Simulation summary

| crystal | symmetry | case | method | remark | result | expt. |
|---|---|---|---|---|---|---|
| trigonal WZrSnS6 | P3m1 | with the lattice vectors of SnZrWSe6 | DFT-LDA | - | density of states N(E) averaged over approximately EF ± 0.2 eV 0.221 states/eV per atom | - |
| ZrNbCN | P4/mmm | -0.5% biaxial strain in the (001) plane | LDA (VWN) | - | density of states N(E) averaged over approximately EF ± 0.2 eV 0.353 states/eV per atom; average electron speed at the Fermi level 7.949 10⁵ m/s | - |
| orthorhombic Pb2NiCu2Ag3 | Amm2 | - | DFT-LDA | - | density of states N(E) averaged over approximately EF ± 0.2 eV 0.384 states/eV per atom | - |
| orthorhombic copper gallium oxide | Cmmm | - | r²SCAN+D4 | doubtful | density of states N(E) averaged over approximately EF ± 0.2 eV 0.229 states/eV per atom | - |
| NbSe2 | - | sheet, +2.4% biaxial strain in its plane | r²SCAN | - | density of states N(E) averaged over approximately EF ± 0.2 eV 0.973 states/eV per atom; E_strained − E_unstrained 15.15 meV per atom; mean in-plane stress (σxx + σyy)/2 (negative in compression) 2.854 N/m | - |
| monoclinic ordered Zr0.25Hf0.75Si0.5Ge0.5 | Pm | - | GGA-PBE | - | density of states N(E) averaged over approximately EF ± 0.2 eV 0.261 states/eV per atom | - |
| Co2MoVSb4 | P-6m2 | - | r²SCAN | - | density of states N(E) averaged over approximately EF ± 0.2 eV 0.615 states/eV per atom | - |
| tetragonal NiFeLi2O4 | I-4m2 | (110) biaxial strain, ε∥ = +1.6%, ε⊥ = 0 | GGA-PBEsol | doubtful | density of states N(E) averaged over approximately EF ± 0.2 eV 0.563 states/eV per atom | - |
| copper(II) oxide | - | 2D sheet | DFT-LDA | doubtful | density of states N(E) averaged over approximately EF ± 0.2 eV 0.680 states/eV per atom | - |
| half-Heusler BiNiMg | F-43m | P = 3 GPa | r²SCAN | - | density of states N(E) averaged over approximately EF ± 0.2 eV 0.454 states/eV per atom; average electron speed at the Fermi level 7.184 10⁵ m/s | - |
| orthorhombic KSbCuO3 | Imm2 | - | GGA-PBEsol | - | density of states N(E) averaged over approximately EF ± 0.2 eV 0.197 states/eV per atom | - |
| tetragonal bismuth tetroxide | P42/mnm | - | DFT-LDA | - | density of states N(E) averaged over approximately EF ± 0.2 eV 0.384 states/eV per atom | - |
| rhombohedral In2Pd3PCl | R3m | - | r²SCAN+rVV10 | - | density of states N(E) averaged over approximately EF ± 0.2 eV 0.320 states/eV per atom | - |
| monoclinic PdPt2Si | P21/m | with the lattice vectors of Pt2GeSi | GGA-PBE | - | density of states N(E) averaged over approximately EF ± 0.2 eV 0.481 states/eV per atom | - |
| cubic AlInPt | F-43m | (001)-plane biaxial strain: +1.2% | r²SCAN | - | density of states N(E) averaged over approximately EF ± 0.2 eV 0.369 states/eV per atom; average electron speed at the Fermi level 11.20 10⁵ m/s; E_strained − E_unstrained 2.295 meV per atom; avg. in-plane stress (+ = tension) 1.617 GPa | - |
| orthorhombic Ti3TaSi4 | Pmmm | +2% uniaxial strain parallel to [001] | PW91 | - | density of states N(E) averaged over approximately EF ± 0.2 eV 0.545 states/eV per atom | - |
| tetragonal Ru2CeSi2 | I4/mmm | -1% uniaxial strain parallel to [100] | GGA-PBEsol | doubtful | density of states N(E) averaged over approximately EF ± 0.2 eV 1.129 states/eV per atom; spin polarization near EF 19.01 % | - |
| cubic AlNiFeAg | F-43m | with the lattice vectors of RuFeNiAl | GGA-PBE | - | density of states N(E) averaged over approximately EF ± 0.2 eV 0.741 states/eV per atom; average electron speed at the Fermi level 3.531 10⁵ m/s; spin polarization near EF -54.17 %; maximum spin magnetic moment on a single atom 2.765 μB | - |
| orthorhombic Ti2CN | Pmm2 | (100) biaxial strain, ε∥ = +2.4%, ε⊥ = 0 | PW91 | - | density of states N(E) averaged over approximately EF ± 0.2 eV 0.759 states/eV per atom; average electron speed at the Fermi level 2.160 10⁵ m/s | - |
| OsIrSe4 | P2/m | at 3 GPa | DFT-LDA | - | density of states N(E) averaged over approximately EF ± 0.2 eV 0.957 states/eV per atom | - |
| ZrTiSi2 | Pmn21 | - | r²SCAN | - | density of states N(E) averaged over approximately EF ± 0.2 eV 0.268 states/eV per atom | - |
| Hf2Rh | I4/mcm | - | revTPSS | - | density of states N(E) averaged over approximately EF ± 0.2 eV 1.196 states/eV per atom | - |
| tetragonal Mg2Sb | I4/mmm | - | vdW-DF2 | - | density of states N(E) averaged over approximately EF ± 0.2 eV 0.312 states/eV per atom | - |
| CdZnSe2 | R-3m | - | PBEsol+D3(BJ) | doubtful | density of states N(E) averaged over approximately EF ± 0.2 eV 0.245 states/eV per atom | - |
| rhombohedral AgNi | R-3m | +1.5% uniaxial strain parallel to [0001] | GGA-PBEsol | doubtful | density of states N(E) averaged over approximately EF ± 0.2 eV 1.022 states/eV per atom | - |
| monoclinic ordered Sn0.5Ge0.5STe | Pm | P = 6 GPa | PBE+D3(BJ) | - | density of states N(E) averaged over approximately EF ± 0.2 eV 0.420 states/eV per atom | - |
| Cu3Au-type Pt3Mn | - | - | DFT-LDA | - | density of states N(E) averaged over approximately EF ± 0.2 eV 0.915 states/eV per atom; average electron speed at the Fermi level 3.730 10⁵ m/s; spin polarization near EF 39.37 %; maximum spin magnetic moment on a single atom 3.422 μB | ordered moment = 3.64 μB (Cu3Au type, for Mn) |
| tetragonal Cd2K4CS2 | P4/mmm | P = 1.5 GPa | r²SCAN | - | density of states N(E) averaged over approximately EF ± 0.2 eV 0.445 states/eV per atom | - |
| Sb2Se2Te | R-3m | on the lattice of Ga2Se2Te | r²SCAN+D3(BJ) | - | density of states N(E) averaged over approximately EF ± 0.2 eV 0.158 states/eV per atom | - |
| monoclinic NiRu3Si4 | Pm | with the lattice vectors of Pt3NiSi4 | revPBE | - | density of states N(E) averaged over approximately EF ± 0.2 eV 0.780 states/eV per atom | - |
| monoclinic NiPt3GeSi3 | Pm | P = 16 GPa | WC | - | density of states N(E) averaged over approximately EF ± 0.2 eV 0.243 states/eV per atom | - |
| cubic copper | Fm-3m | - | optB86b-vdW | - | density of states N(E) averaged over approximately EF ± 0.2 eV 0.296 states/eV per atom; average electron speed at the Fermi level 11.08 10⁵ m/s; Hill-averaged shear modulus GH 53.24 GPa; Young's modulus (Voigt–Reuss–Hill average) 142.8 GPa; C11 186.8 GPa; C12 132.0 GPa | shear modulus = 46 GPa (298 K, annealed), Young's modulus = 129.8 GPa (298 K, OFHC grade), C11 = 168 GPa (fcc, single crystal, 298 K), C12 = 121.4 GPa (fcc) |